DFT results

Rb2LiVS4 (010) surface (Fddd), 6.5 Å thick film
functional: PBEsol
E_vac − E_CBM: 3.37 eV

Ca2MgSe3 (100) surface (Immm), 6.1 Å thick film
functional: LDA
remark: doubtful: it includes the strain energy of another functional's geometry
surface energy per unit area: 1.08 J/m2

Mn3B2 (P4/mbm)
functional: PBEsol+DMFT
maximum long-time d-shell magnetic moment in the paramagnetic phase: 1.385 Bohr magnetons
maximum instantaneous local moment of a d shell: 2.353 Bohr magnetons

Fe2CoAl (Pmmm)
functional: PBEsol+DMFT
maximum long-time d-shell magnetic moment in the paramagnetic phase: 2.250 Bohr magnetons
maximum instantaneous local moment of a d shell: 2.560 Bohr magnetons

La2PtGa (100) surface (P2_1/m), 5.7 Å thick film
functional: PBEsol
DOS within ~0.2 eV of E_F: 1.079 states/eV per atom

YRhAu2 (I-4m2)
functional: PET-MAD-S 1.6 (machine-learned potential)
Hill shear modulus: 45.24 GPa
Hill Young's modulus E_H: 121.5 GPa
stiffness matrix element C11: 167.6 GPa
stiffness matrix element C12: 123.9 GPa
stiffness matrix element C13: 100.4 GPa
stiffness matrix element C33: 178.5 GPa

SrRu2Ge2 (I4/mmm)
functional: SOGGA
DOS within ~0.4 eV of E_F: 0.545 states/eV per atom

PdSO4 (C2/c), P substituting for O (site 2 of 2), 1 in 32
functional: mTASK
total spin moment m_s of the cell: 1 Bohr magnetons
maximum local spin moment: 0.370 Bohr magnetons

Ta4IrC2 (P2_1/m), neutral Ta monovacancy (15-fold site), 28-site supercell, all Δμ = 0 relative to the elemental phases
functional: PET-OMat-S (machine-learned potential)
energy of formation: 3.44 eV

KFeFCl2 (P4/mmm)
functional: HSE12
remark: doubtful
calculated width of the largest electronic gap close to E_F: 5.076 eV

Ti4CoZn3 (P4/mmm)
functional: PBEsol
stiffness matrix element C33: 147.8 GPa
stiffness matrix element C44: 28.21 GPa
Voigt-Reuss-Hill Poisson ratio ν_VRH: 0.394
longitudinal sound speed in the polycrystalline material: 5.300 km/s
aggregate shear-wave velocity V_S: 2.214 km/s
Debye temperature from elastic constants: 307.1 K

Ti3NbN (R-3m), W replacing Nb, substituted fraction x = 1/7
functional: MACE-MPA-0 (machine-learned potential)
substitutional energy: 0.21 eV

Sc4InAl, (11-20) slab, around 7 Å in thickness
functional: vdW-DF3-opt2
work function Φ: 4.04 eV

Ba2Pd4AuSb3 (P-4m2), neutral Sb monovacancy (5-fold site), 30-site supercell, all Δμ = 0 relative to the elemental phases
functional: PBEsol
energy of formation: 2.73 eV

Ba2Nb5O9 (P4/mmm), Hf replacing Ba, substituted fraction x = 1/4
functional: PBEsol
DOS within ~0.4 eV of E_F: 0.291 states/eV per atom

RbCu2Br3 (Cmcm), neutral Br monovacancy (5-fold site), 24-site supercell, all Δμ = 0 relative to the elemental phases
functional: PBEsol
energy of formation: 3.38 eV